Calculated properties

Compound, Symmetry, System, Theory, Remark, Migration barrier for diffusion along [001] (without zero-point energy) [eV], Migration barrier for diffusion along [001] (with zero-point energy) [eV]
copper dialuminide, "I4/mcm, No. 140", migration of the P interstitial, r²SCAN, not checked against measurements, 0.50, 0.48